First-principles data

[r²SCAN+rVV10] ScS2 (P2): atomic volume = 22 Å³/atom
[r2SCAN] NbGe3 (Cmcm): net spin moment = 0.0 μB per atom
[r2SCAN] ZrCo3Rh4 (P4/mmm): E_form = -0.2 eV atom⁻¹
[HSE06 under pressure (with r²SCAN's cells and pressures)] Al3BC3 (P6_3/mmc): dE_g/d ln V of the lowest direct gap (HSE06) = -0.38 eV